r²SCAN ΔSCF on HSE06 geometries gives an In atom (bonded to 6 O at 2.11 to 2.28 Å; 3.4 Å into the amorphous InGaZn4O7 from the interface) in a stack of amorphous Al2O3 on amorphous InGaZn4O7 (remark: atoms' shifts narrowly missed their lab check; one small model of the interface) a core-level In 3d binding-energy shift (relative to the mean line inside the amorphous InGaZn4O7) of -0.67 eV. HSE06 ΔSCF on r²SCAN geometries predicts that an In atom (with a share of the trapped electrons; neighbours O at 2.18, 2.28 and 2.42 Å; nearest metal Ga at 3.05 Å; 3.42 Å from the defect) at interstitial H (charge -1; as a hydroxyl; nearest metals Zn at 2.4 Å, Zn at 2.5 Å, Zn at 2.6 Å, In at 3.3 Å and Ga at 3.4 Å) in InGaZnO4 in a low-density amorphous state at 5.53 g/cm³ (remark: not checked against measurements; a learned potential made the glass; it may ionize in a larger cell; metals trap two of the electrons, and in HSE06 such forms are almost never as stable as charge +1; includes a lasting rearrangement of the glass; without the cell's charged background, about 0.2 eV higher per unit of positive charge) has a core-level In 3d binding-energy shift (relative to its element's mean in the defect-free film) of -0.55 eV. r²SCAN ΔSCF predicts that an In atom (with a share of the trapped electrons; neighbours O at 2.15, 2.19, 2.30 and 2.46 Å; nearest metal Zn at 2.64 Å; 4.89 Å from the defect) at interstitial H (charge -1; as a hydroxyl; nearest metals Zn at 2.1 Å, In at 2.4 Å, Zn at 2.5 Å, Zn at 2.6 Å and Zn at 2.9 Å) in amorphous indium gallium zinc oxide with an atomic ratio of In:Ga:Zn = 5:1:6 (remark: not checked against measurements; a learned potential made the glass; the structure isn't a minimum in HSE06; it may ionize in a larger cell; metals trap two of the electrons, and in HSE06 such forms are almost never as stable as charge +1; includes a lasting rearrangement of the glass; without the cell's charged background, about 0.2 eV higher per unit of positive charge) has a core-level In 3d binding-energy shift (relative to its element's mean in the defect-free film) of -0.62 eV. LAK ΔSCF on r²SCAN geometries gives an In atom (with a share of the trapped electrons; neighbours O at 2.12, 2.19, 2.26 and 2.32 Å; nearest metal Ga at 2.67 Å; 1.79 Å from the defect) at an O vacancy (charge 0; the missing O was bonded to 3 In and 1 Ga; nearest metals In at 1.8 Å, Ga at 1.9 Å, In at 2.6 Å, In at 3.4 Å and In at 3.6 Å) in amorphous indium gallium zinc oxide with an atomic ratio of In:Ga:Zn = 2:1:1 (remark: not checked against measurements; a learned potential made the glass) a core-level In 3d binding-energy shift (relative to its element's mean in the defect-free film) of -0.37 eV. HSE06 ΔSCF on r²SCAN geometries gives a Bi-for-In substitution in bixbyite In2O3 (charge +2, on the In site with 6 O at 2.18 Å, atom: In with 6 O at 2.10 to 2.30 Å, 3.4 Å from the defect) (remark: such values missed their lab check, which had only other elements) a core-level In 3d binding-energy shift (relative to the same site in the perfect crystal) of 0.86 eV and a core-level In 3d binding-energy shift (relative to the mean over In's sites in the perfect crystal) of 0.87 eV. r²SCAN ΔSCF gives an In atom (with a share of the trapped electrons; neighbours O at 2.16, 2.22 and 2.26 Å; H at 2.28 Å; nearest metal In at 2.80 Å; 1.71 Å from the defect) at an O vacancy holding one H (charge -1; as H on metal; the missing O was bonded to 2 In and 1 Zn; nearest metals In at 1.7 Å, In at 2.1 Å, Zn at 2.1 Å, In at 3.4 Å and In at 3.5 Å) in amorphous indium gallium zinc oxide with an atomic ratio of In:Ga:Zn = 4:2:3 (remark: not checked against measurements; a learned potential made the glass; metals trap two of the electrons, and in HSE06 such forms are almost never as stable as charge +1; without the cell's charged background, about 0.2 eV higher per unit of positive charge) a core-level In 3d binding-energy shift (relative to its element's mean in the defect-free film) of 0.17 eV. HSE06 ΔSCF on r²SCAN geometries gives an In atom (neighbours O at 2.08, 2.12, 2.13, 2.16 and 2.28 Å; nearest metal Ga at 3.09 Å; 2.58 Å from the defect) at interstitial H (charge +1; as a hydroxyl; nearest metals Ga at 2.4 Å, Zn at 2.6 Å, In at 2.6 Å, Ga at 2.7 Å and Zn at 2.9 Å) in amorphous indium gallium zinc oxide with an atomic ratio of In:Ga:Zn = 1:3:2 (remark: not checked against measurements; a learned potential made the glass; without the cell's charged background, about 0.2 eV higher per unit of positive charge) a core-level In 3d binding-energy shift (relative to its element's mean in the defect-free film) of 0.45 eV. PBEsol ΔSCF on HSE06 geometries predicts that an In atom (bonded to 6 O at 2.08 to 2.42 Å; 3.3 Å from the defect's centre; 4.4 Å into the amorphous InGaZnO4 from the interface) at a Ga vacancy with added 2 H (charge -1; 2.0 Å into the amorphous InGaZnO4 from the interface) in a stack of Al2O3 on InGaZnO4 (both amorphous) (remark: atoms' shifts narrowly missed their lab check; one small model of the interface; includes a wider rearrangement of the stack; a lower structure may be missing) has a core-level In 3d binding-energy shift (relative to the same atom without the defect) of -0.31 eV, an initial-state part of the In 3d shift (relative to the same atom without the defect) of -0.35 eV and a final-state (screening) part of the In 3d shift (relative to the same atom without the defect) of 0.04 eV. HSE06 ΔSCF on r²SCAN geometries predicts that an In atom (with a share of the trapped electrons; neighbours O at 2.08, 2.15, 2.16, 2.23 and 2.30 Å; nearest metal In at 2.72 Å; 5.31 Å from the defect) at interstitial H (charge -1; as a hydroxyl; nearest metals Ga at 2.4 Å, In at 2.5 Å, In at 2.8 Å, Ga at 2.9 Å and Ga at 3.0 Å) in amorphous indium-gallium oxide (1:2 In:Ga) (remark: not checked against measurements; a learned potential made the glass; it may ionize in a larger cell; metals trap two of the electrons, and in HSE06 such forms are almost never as stable as charge +1; without the cell's charged background, about 0.2 eV higher per unit of positive charge) has a core-level In 3d binding-energy shift (relative to its element's mean in the defect-free film) of -1.04 eV. r²SCAN ΔSCF gives the nearest metal to an H on metal at an O vacancy holding one H (charge -1; with two electrons trapped on metals) in amorphous indium gallium zinc oxide with an atomic ratio of In:Ga:Zn = 4:1:1 (remark: not checked against measurements; a learned potential made the glass; without the cell's charged background, about 0.2 eV higher per unit of positive charge; most sites may ionize in a larger cell; some sites include a lasting rearrangement of the glass; most sites are probably less stable than at charge +1) a core-level In 3d binding-energy shift (relative to its element's mean in the defect-free film, mean over 4 sites where that is In) of 0.02 eV, a core-level In 3d binding-energy shift (relative to its element's mean in the defect-free film, lowest of 4 sites where that is In) of -0.24 eV and a core-level In 3d binding-energy shift (relative to its element's mean in the defect-free film, highest of 4 sites where that is In) of 0.21 eV. r²SCAN ΔSCF predicts that an In atom (with a share of the trapped electrons; neighbours O at 2.12, 2.13, 2.25, 2.40 and 2.57 Å; nearest metal Zn at 2.68 Å; 3.93 Å from the defect) at interstitial H (charge -1; as a hydroxyl; nearest metals Zn at 2.4 Å, In at 2.4 Å, In at 2.8 Å, Zn at 3.0 Å and In at 3.0 Å) in amorphous In-Zn oxide (In:Zn = 1:2) (remark: not checked against measurements; a learned potential made the glass; it may ionize in a larger cell; metals trap two of the electrons, and in HSE06 such forms are almost never as stable as charge +1; without the cell's charged background, about 0.2 eV higher per unit of positive charge) has a core-level In 3d binding-energy shift (relative to its element's mean in the defect-free film) of -0.21 eV. LAK ΔSCF on r²SCAN geometries gives an In atom (with a share of the trapped electrons; neighbours O at 2.21, 2.27, 2.36 and 2.41 Å; nearest metal Zn at 2.82 Å; 1.48 Å from the defect) at an O vacancy (charge 0; the missing O was bonded to 1 In and 3 Zn; nearest metals In at 1.5 Å, Zn at 1.7 Å, Zn at 2.4 Å, Zn at 2.4 Å and In at 3.4 Å) in amorphous indium-zinc oxide (1:1 In:Zn) (remark: not checked against measurements; a learned potential made the glass) a core-level In 3d binding-energy shift (relative to its element's mean in the defect-free film) of -0.15 eV. r²SCAN ΔSCF gives an In atom (neighbours O at 2.11, 2.13, 2.14, 2.17 and 2.30 Å; nearest metal Ga at 3.04 Å) in amorphous indium gallium zinc oxide with an atomic ratio of In:Ga:Zn = 2:2:1 (defect-free, melt-quenched sample 8) (remark: not checked against measurements; a learned potential made the glass) a core-level In 3d binding-energy shift (relative to its element's mean in the defect-free film) of 0.50 eV. r²SCAN ΔSCF gives an In substitutional next to the Na interstitial in diamond cubic Si in No. 227 (charge 0, atom: In with 4 Si at 2.45 to 2.61 Å and 1 Na at 2.59 Å, part of the defect) (remark: such values missed their lab check, which had only other elements; one k-point can split like atoms by about 0.3 eV) a core-level In 3d binding-energy shift (relative to In on Si's site at charge -1) of 0.58 eV, an initial-state part of the In 3d shift (relative to In on Si's site at charge -1) of 0.56 eV and a final-state (screening) part of the In 3d shift (relative to In on Si's site at charge -1) of 0.02 eV. HSE06 ΔSCF on r²SCAN geometries predicts that an In atom (with a share of the trapped electrons; neighbours O at 2.20, 2.22, 2.32 and 2.45 Å; nearest metal In at 3.05 Å; 3.1 Å from the defect) at interstitial H (charge -1; as a hydroxyl; nearest metals In at 2.6 Å, Ga at 2.6 Å, In at 2.8 Å, In at 2.8 Å and In at 3.1 Å) in amorphous indium-gallium oxide (3:1 In:Ga) (remark: not checked against measurements; a learned potential made the glass; it may ionize in a larger cell; metals trap two of the electrons, and in HSE06 such forms are almost never as stable as charge +1; includes a lasting rearrangement of the glass; without the cell's charged background, about 0.2 eV higher per unit of positive charge) has a core-level In 3d binding-energy shift (relative to its element's mean in the defect-free film) of -0.85 eV. r²SCAN ΔSCF predicts that an In atom (neighbours O at 2.15, 2.18, 2.19, 2.26 and 2.43 Å; H at 1.77 Å; nearest metal Zn at 3.10 Å; 1.77 Å from the defect) at interstitial H (charge -1; as H on metal; nearest metals In at 1.8 Å, Ga at 2.4 Å, Zn at 2.6 Å, Zn at 2.7 Å and Ga at 3.3 Å) in amorphous indium gallium zinc oxide with an atomic ratio of In:Ga:Zn = 1:1:4 (remark: not checked against measurements; a learned potential made the glass; usually not the lowest form at this charge; without the cell's charged background, about 0.2 eV higher per unit of positive charge) has a core-level In 3d binding-energy shift (relative to its element's mean in the defect-free film) of -0.24 eV. LAK ΔSCF on r²SCAN geometries gives a metal with a share of the trapped electrons at an O vacancy holding one H (charge -1; with two electrons trapped on metals) in amorphous indium gallium zinc oxide with an atomic ratio of In:Ga:Zn = 1:1:2 (remark: not checked against measurements; a learned potential made the glass; without the cell's charged background, about 0.2 eV higher per unit of positive charge; most sites may ionize in a larger cell; most sites include a lasting rearrangement of the glass; most sites are probably less stable than at charge +1) a core-level In 3d binding-energy shift (relative to its element's mean in the defect-free film, mean over 14 sites where that is In) of -0.37 eV, a core-level In 3d binding-energy shift (relative to its element's mean in the defect-free film, lowest of 14 sites where that is In) of -0.74 eV, a core-level In 3d binding-energy shift (relative to its element's mean in the defect-free film, highest of 14 sites where that is In) of -0.01 eV, a core-level In 3d binding-energy shift (relative to its element's mean in the defect-free film, mean over the 3 sites where it's bonded to 3 O) of -0.14 eV and a core-level In 3d binding-energy shift (relative to its element's mean in the defect-free film, mean over the 9 sites where it's bonded to 4 O) of -0.46 eV. LAK ΔSCF on r²SCAN geometries predicts that an In atom (with a share of the trapped electrons; neighbours O at 2.21, 2.21, 2.22, 2.22 and 2.27 Å; nearest metal In at 2.84 Å; 2.5 Å from the defect) at an O vacancy holding one H (charge -1; as H on metal; the missing O was bonded to 3 In and 1 Zn; nearest metals In at 1.9 Å, Zn at 2.3 Å, In at 2.3 Å, In at 2.5 Å and In at 3.7 Å) in amorphous indium gallium zinc oxide with an atomic ratio of In:Ga:Zn = 5:1:3 (remark: not checked against measurements; a learned potential made the glass; it may ionize in a larger cell; metals trap two of the electrons, and in HSE06 such forms are almost never as stable as charge +1; without the cell's charged background, about 0.2 eV higher per unit of positive charge) has a core-level In 3d binding-energy shift (relative to its element's mean in the defect-free film) of -0.48 eV. LAK ΔSCF on r²SCAN geometries gives an In atom (with a share of the trapped electrons; neighbours O at 2.12, 2.14, 2.15 and 2.21 Å; nearest metal In at 2.90 Å; 1.83 Å from the defect) at an O vacancy (charge 0; the missing O was bonded to 2 In and 1 Ga; nearest metals In at 1.7 Å, In at 1.8 Å, Ga at 2.2 Å, In at 3.6 Å and Zn at 3.8 Å) in amorphous indium gallium zinc oxide with an atomic ratio of In:Ga:Zn = 10:1:1 (remark: not checked against measurements; a learned potential made the glass; it may ionize in a larger cell) a core-level In 3d binding-energy shift (relative to its element's mean in the defect-free film) of -0.45 eV. r²SCAN ΔSCF predicts that an In atom (with a share of the trapped electrons; neighbours O at 2.08, 2.16, 2.17 and 2.57 Å; nearest metal Zn at 3.14 Å; 3.02 Å from the defect) at interstitial H (charge -1; as a hydroxyl; nearest metals Zn at 2.5 Å, Ga at 2.9 Å, In at 2.9 Å, Ga at 2.9 Å and In at 3.0 Å) in amorphous indium gallium zinc oxide with an atomic ratio of In:Ga:Zn = 3:1:2 (remark: not checked against measurements; a learned potential made the glass; it may ionize in a larger cell; metals trap two of the electrons, and in HSE06 such forms are almost never as stable as charge +1; without the cell's charged background, about 0.2 eV higher per unit of positive charge) has a core-level In 3d binding-energy shift (relative to its element's mean in the defect-free film) of -0.90 eV. PBEsol ΔSCF on HSE06 geometries predicts that an In atom (bonded to 4 O at 2.01 to 2.18 Å; 2.4 Å from the defect's centre; 1.5 Å into the amorphous InGaZnO4 from the interface) at an O vacancy with added F (charge +1; 2.6 Å into the amorphous InGaZnO4 from the interface) in a stack of HfO2 on InGaZnO4 (both amorphous) (remark: atoms' shifts narrowly missed their lab check; one small model of the interface; includes a wider rearrangement of the stack) has a core-level In 3d binding-energy shift (relative to the same atom without the defect) of 0.39 eV, an initial-state part of the In 3d shift (relative to the same atom without the defect) of 0.38 eV and a final-state (screening) part of the In 3d shift (relative to the same atom without the defect) of 0.01 eV. HSE06 ΔSCF on r²SCAN geometries predicts that an In atom (with a share of the trapped electrons; neighbours O at 2.10, 2.18 and 2.40 Å; H at 2.11 Å; nearest metal In at 2.82 Å; 1.4 Å from the defect) at an O vacancy holding one H (charge -1; as H on metal; the missing O was bonded to 2 In and 1 Ga; nearest metals In at 1.4 Å, In at 1.9 Å, Ga at 2.2 Å, In at 3.4 Å and In at 3.4 Å) in amorphous In-Ga oxide (In:Ga = 2:1) (remark: not checked against measurements; a learned potential made the glass; metals trap two of the electrons, and in HSE06 such forms are almost never as stable as charge +1; without the cell's charged background, about 0.2 eV higher per unit of positive charge) has a core-level In 3d binding-energy shift (relative to its element's mean in the defect-free film) of -0.17 eV. r²SCAN ΔSCF gives an In atom (neighbours O at 2.09, 2.13, 2.18, 2.18 and 2.18 Å; H at 1.87 Å; nearest metal In at 3.13 Å; 1.87 Å from the defect) at an O vacancy holding one H (charge -1; as H on metal; the missing O was bonded to 3 In; nearest metals In at 1.9 Å, In at 2.0 Å, In at 2.4 Å, In at 2.7 Å and Zn at 4.0 Å) in amorphous indium-zinc oxide (5:1 In:Zn) (remark: not checked against measurements; a learned potential made the glass; the structure isn't a minimum in HSE06; it may ionize in a larger cell; metals trap two of the electrons, and in HSE06 such forms are almost never as stable as charge +1; without the cell's charged background, about 0.2 eV higher per unit of positive charge) a core-level In 3d binding-energy shift (relative to its element's mean in the defect-free film) of -0.62 eV. r²SCAN ΔSCF predicts that an O-for-P substitution next to a vacant In site in ZB InP (charge -2, atom: In with 1 O at 2.17 Å and 3 P at 2.58 Å, 2.2 Å from the defect) (remark: such values missed their lab check, which had only other elements; one k-point can split like atoms by about 0.3 eV) has a core-level In 3d binding-energy shift (relative to the perfect crystal) of -0.14 eV, an initial-state part of the In 3d shift (relative to the perfect crystal) of -0.30 eV and a final-state (screening) part of the In 3d shift (relative to the perfect crystal) of 0.16 eV. HSE06 ΔSCF predicts that an In atom (bonded to 4 As at 2.62 Å; 8.1 Å into the In0.5Ga0.5As from the interface) in a stack of epitaxial In0.5Ga0.5As on InP(001) with no misfit strain relaxation (remark: atoms' shifts narrowly missed their lab check; one small model of the interface; the alloy is an ordered stand-in) has a core-level In 3d binding-energy shift (relative to the mean line inside the In0.5Ga0.5As) of -0.01 eV. HSE06 ΔSCF on r²SCAN geometries gives an In atom (neighbours O at 2.03, 2.08, 2.12, 2.12 and 2.25 Å; nearest metal Ga at 3.00 Å; 2.3 Å from the defect) at an O vacancy (charge +2; the missing O was bonded to 3 In; nearest metals In at 2.3 Å, In at 2.5 Å, In at 2.7 Å, Ga at 3.3 Å and Ga at 3.9 Å) in amorphous In-Ga-Zn oxide (In:Ga:Zn = 1:2:1) (remark: not checked against measurements; a learned potential made the glass; without the cell's charged background, about 0.2 eV higher per unit of positive charge) a core-level In 3d binding-energy shift (relative to its element's mean in the defect-free film) of 0.08 eV. r²SCAN ΔSCF predicts that an In atom (with a share of the trapped electrons; neighbours O at 2.16, 2.19, 2.22 and 2.28 Å; nearest metal Zn at 2.77 Å; 1.89 Å from the defect) at an O vacancy (charge 0; the missing O was bonded to 2 In and 2 Zn; nearest metals Zn at 1.5 Å, In at 1.9 Å, In at 2.4 Å, Zn at 2.6 Å and Zn at 3.0 Å) in amorphous indium-zinc oxide (1:3 In:Zn) (remark: not checked against measurements; a learned potential made the glass; it may ionize in a larger cell; includes a lasting rearrangement of the glass) has a core-level In 3d binding-energy shift (relative to its element's mean in the defect-free film) of -0.51 eV.